Computed values

According to PET-MAD-S 1.6 (machine-learned potential), 1T-RhTe2 (space group P-3m1) (-1.2% biaxial strain in the (0001) plane) (remark: without LO-TO splitting) has a maximum zone-center phonon frequency (no LO-TO splitting) of 179 1/cm. At the DFT (PBEsol) level, Ga4P3As (space group Cm) (remark: doubtful) shows an average electron effective mass of 0.15 m_e. According to rev-vdW-DF2, FeSbTe4 (space group P2/m) (+1.8% shear strain between [010] and [001]) has an average nearest-neighbour interatomic distance of 2.649 angstrom, a minimum distance from Te to its nearest neighbors of 2.570 angstrom and a d_max from Te to its first coordination shell of 2.601 angstrom. At the HSE06@PBE level, InNbO4 (space group Cmmm, #65) (+2% isotropic strain within the (001) plane) shows a calculated direct band gap of 3.894 eV. According to DFT (PBE), TaSiCSn (space group Pmm2) has a mean atomic volume of 17.1 Å³/atom. According to DFT (r2SCAN), TiMoN2 (space group Cc, #9) has a N(E) within ~0.4 eV of EF of 0.379 states/eV per atom. According to GFN1-xTB (tight binding), Sn3Ge3Si2 (space group P3m1) (at 3 GPa) has a mean atomic volume of 25.6 Å³/atom. At the DFT (PBEsol) level, ordered Ge0.25Si0.75O2 (space group C2/m, #12) (under biaxial strain of +1% in the (001) plane, other dimensions fixed) shows an average nearest-neighbour interatomic distance of 1.790 angstrom, a minimum distance from O to its nearest neighbors of 1.774 angstrom and a d_max from O to its first coordination shell of 1.913 angstrom.